DFT results

methylated a-SiO2 (SiOCH model) with 2.8 Si-CH3 and 1.4 OH per nm², reaction O-H* + PH2(tBu) → O-PH(tBu)* + H2 (PH2(tBu) = (tert-butyl)phosphine), 1.45 nm² periodic slab, gas held at 10 Pa
functional: transition-state theory on r2SCAN+rVV10
remark: this method missed its lab check on sticking probabilities; one patch of a glass that a learned potential made; the slab may have a lower form; with estimated vibrations
Arrhenius activation energy of the reaction from the adsorbed state at 250 °C: 2.81 eV
log10 of the attempt frequency for reaction from the adsorbed state in s⁻¹ at 250 °C: 11.2
log k (base 10, k in s⁻¹) for the surface reaction from the adsorbed state at 250 °C: -15.9
log10 of the back-reaction rate constant in s⁻¹ at 250 °C: -10.2
log10 of the reactive sticking coefficient at 250 °C: -27.3